Computed values

Crystal	Symmetry	System	Theory	Remark	E_surf [J/m^2]
RbHgF2Br	P21/m	(110) surface, 15.6 Å film	DFT-PBEsol	-	0.11
Co1 Ni4	I4/m	(110) slab, 11.6 Å thin film	DFT (LDA)	doubtful: it includes the strain energy of another functional's geometry	3.08
Ag2 Ca1 Ga1	Pnma	(100) slab, 11.6 Å thin film	MACE-MPA-0 (machine-learned potential)	-	0.75
Hf1 Mg2 O4	C2/m	(100) slab, 5.3 Å thin film	DFT-r2SCAN	-	0.84
Ag1 Sc4 Zn1	P4/mmm	(110) slab, 9.2 Å thin film	mBEEF	doubtful: it includes the strain energy of another functional's geometry	1.10
Br3 Cs1 K2	Immm	(010) slab, 13.7 Å thin film	DFT-HSE06	-	0.08
Pt3 Sn1	P63/mmc	(10-10) slab, 9.8 Å thin film	DFT-HSE06	doubtful: it includes the strain energy of another functional's geometry	1.29
Ba4SbI5	C2/m	(100) surface, 10.1 Å film	r2SCAN+rVV10	doubtful: it includes the strain energy of another functional's geometry	0.16
RuRhCoAl	P3m1	(11-20) surface, 4.1 Å film	DFT-PBEsol	-	2.58
In2 Ta1 Ti3	P-3m1	(10-10) slab, 12.1 Å thin film	HISS	doubtful: it includes the strain energy of another functional's geometry	2.11
scandium monosulphide	P63/mmc	(11-20) slab, 9.0 Å thin film	DFT (LDA)	doubtful: it includes the strain energy of another functional's geometry	1.40
Co2 Sn1 U2	P4/mbm	(100) slab, 10.8 Å thin film	DFT-r2SCAN	doubtful: it includes the strain energy of another functional's geometry	1.56